Simulation summary

Within r2SCAN meta-GGA, an O vacancy with added H near the interface of Al2O3 on GaN(0001) (2.7 Å into the amorphous Al2O3 from interface 1, the Ga face, (0001), of GaN against Al2O3) (remark: one site in one model; includes a wider rearrangement of the stack; a lower structure may be missing; the passivant doesn't stay bonded at the defect; its depth differs with its charge; not checked against measurements) is found to have a H passivation (binding) energy vs. interstitial H at 5.1 Å depth in amorphous Al2O3, E_F − E_V = 0 in GaN, positive if bound of -1.54 eV and a binding energy of H relative to an interstitial H 5.1 Å into the amorphous Al2O3, E_F at the GaN midgap (positive = bound) of -1.54 eV.